Calculated properties

Crystal  System  Theory  Remark  Ground-state IAO charge of Zn [e]
amorphous SiO2 on amorphous InGaZnO4  Zn atom (bonded to 4 O at 1.92 to 2.21 Å; 2.6 Å from the defect's centre; 6.2 Å into the amorphous InGaZnO4 from the interface) at an O vacancy with added F (charge +1; 6.4 Å into the amorphous InGaZnO4 from the interface) in a stack  DFT-HSE06  one small model of the interface  1.52
amorphous InGaZnO4 capped with amorphous Al2O3  Zn atom (bonded to 5 O at 1.94 to 2.29 Å; 3.4 Å from the defect's centre; 0.5 Å into the amorphous InGaZnO4 from the interface) at C on O's site with added H (charge +5; 2.7 Å into the amorphous InGaZnO4 from the interface) in a stack  DFT-HSE06  one small model of the interface; includes a wider rearrangement of the stack; atoms move off their sites  1.56